Computed values

crystal; space group; system; theory; result
Li2RuO3; C2/m; -; GGA-PBEsol; DOS within ~0.4 eV of EF 0.490 states/eV per atom
Cd3SnF2; Cmcm; at 1 GPa; DFT-LDA; DOS within ~0.4 eV of EF 0.209 states/eV per atom
B5AlP5As; P3m1; -1.5% uniaxial strain along [11-20]; GGA-PBEsol; "DOS within ~0.4 eV of EF 0.139 states/eV per atom; E(ε) − E(0) 2.531 meV/atom; applied uniaxial stress (σ > 0 for tension) -4.313 GPa"
HfIr₂Sc; Pm-3m; -; HSE; DOS within ~0.4 eV of EF 0.583 states/eV per atom